{"formula": "Cu2CdCl4", "sg": "P-42m", "xc": "strained cells' levels (r²SCAN, without spin-orbit coupling)", "deformation potential constant E_1 for electrons [eV]": 1.9}
{"formula": "ordered Mg0.8Zn0.2Se", "sg": "P2_1", "case": "temperature: 300", "xc": "r²SCAN+rVV10", "c-axis κ_lat at room temperature from first-principles Boltzmann transport (r²SCAN) [W/(m K)]": 10.90}